Calculated properties

Compound  Symmetry  System  Method  Remark  Result
the reaction Ru(EtCp)* → Ru(cyclo[C(CH2CH2)CHCHCHCH])* + H* on Ru(10-11)  -  -  rev-vdW-DF2  -  d(C–H) at the transition state for the bond being cleaved 1.54 Å; ν<sub>imag</sub> of the transition state (magnitude, slab frozen) 908 cm^-1; Q<sub>ads</sub>^TS (Bader, net) -0.07 e; zero-point energy correction to the forward activation energy -0.14 eV
alpha-quartz silica  P3<sub>2</sub>21  Na at an interstitial site adjacent to S on the O site, charge -1  r2SCAN meta-GGA  such values missed their lab check  initial-state ΔBE(O 1s) vs. defect-free crystal (single atom at r = 6.1 Å from defect center) -1.80 eV
(110)-oriented Mo with a (2×1) superstructure of O in threefold hollows (one O per two surface Mo atoms)  -  reaction Ru(dmbd)(CO)3 → C9H9O3Ru* + H* (by C-H scission, on the surface's metal atoms; Ru(dmbd)(CO)3 = tricarbonyl(2,3-dimethylbutadiene)ruthenium), 1.12 nm² cell, gas at 10 Pa  transition-state theory on rev-vdW-DF2//r²SCAN+rVV10  this method missed its lab check on sticking probabilities; includes a rearrangement of the surface; with estimated vibrations  Arrhenius activation energy referenced to the adsorbed state at 250 °C 1.82 eV; log10 of the rate constant from the adsorbed state in s⁻¹ at 250 °C -4.3
wurtzite GaN (0001) slab model (space group P63mc, 2 cation layers, no substrate)  -  2×2 cell, with 3 × (OH⁻ added on the positive face and H⁺ added on the negative face) per 35 Å² cell  r²SCAN on r²SCAN+rVV10 geometries  not checked against measurements; rough, as the bare film leaves this phase  ΔE<sub>rxn</sub> per pair of charges added to the faces (clean-slab reference, H<sub>2</sub>O consumed, exothermic if negative) -1.752 eV